First-principles data

monoclinic ordered Ga0.25Al0.75As (P2/m, No. 10) was studied in DFT (LDA), where its density of states within about 0.4 eV of the Fermi energy equals 0.322 states/eV per atom.

Within AM05, TiV3C4 (Pmm2) is found to have a density of states within about 0.4 eV of the Fermi energy of 0.614 states/eV per atom.

Within DFT (r2SCAN), orthorhombic BiSe2 (Ibam, No. 72) is found to have a density of states within about 0.4 eV of the Fermi energy of 0.223 states/eV per atom.

Within BEEF-vdW, rhombohedral Zr2AlB6 (R-3m, No. 166) is found to have a density of states within about 0.4 eV of the Fermi energy of 0.166 states/eV per atom, an arithmetic mean of the Voigt and Reuss shear moduli of 185.5 GPa, an E_Hill of 434.7 GPa, a maximum zone-centre phonon frequency ω_max of the modelled cell of 868.8 cm⁻¹, an energy relative to the composition-weighted average of ZrB2 and AlB2 in their P6/mmm forms of 58.81 meV atom⁻¹ and a ν (Hill average) of 0.172.

tetragonal MoCo3Al2 (P4/mmm, No. 123) was studied in DFT-PBEsol, where its density of states within about 0.4 eV of the Fermi energy equals 0.572 states/eV per atom and its maximum zone-centre phonon frequency ω_max of the modelled cell equals 424.7 cm⁻¹.

Within hybrid DFT (HSE06), monoclinic ordered La2Al2Se0.5S0.5 (C2/m, No. 12) is found to have a density of states within about 0.4 eV of the Fermi energy of 0.305 states/eV per atom, an arithmetic mean of the Voigt and Reuss shear moduli of 48.65 GPa, an E_Hill of 118.0 GPa, a maximum zone-centre phonon frequency ω_max of the modelled cell of 412.5 cm⁻¹, an energy relative to the composition-weighted average of La2Al2Se and La2Al2S in their R-3m forms of 2.348 meV atom⁻¹ and a ν (Hill average) of 0.213.

TaV (P4/nmm) (2 + 2 superlattice) was studied in hybrid DFT (HSE06), where its density of states within about 0.4 eV of the Fermi energy equals 1.158 states/eV per atom.

rhombohedral Sc6TeSe12 (R-3, No. 148) was studied in SOGGA, where its density of states within about 0.4 eV of the Fermi energy equals 0.241 states/eV per atom.

Within DFT-PBEsol, tetragonal Ca4Pt2FeNiN2 (I4/mmm, No. 139) is found to have a density of states within about 0.4 eV of the Fermi energy of 0.420 states/eV per atom, a spin polarization near the Fermi level of -14.68 %, an arithmetic mean of the Voigt and Reuss shear moduli of 48.85 GPa, an E_Hill of 124.5 GPa, a maximum zone-centre phonon frequency ω_max of the modelled cell of 872.5 cm⁻¹ and a highest spin moment of any atom of 1.273 μB.

trigonal ordered TaTe1.5Se0.5 (P-3m1, No. 164) was studied in HSEsol, where its density of states within about 0.4 eV of the Fermi energy equals 0.448 states/eV per atom.

Within DFT (r2SCAN), Ti2NbAlC2 (P3m1) is found to have a density of states within about 0.4 eV of the Fermi energy of 0.315 states/eV per atom.

LaY3Ag2 (P4/mmm) was studied in DFT (r2SCAN), where its density of states within about 0.4 eV of the Fermi energy equals 1.047 states/eV per atom.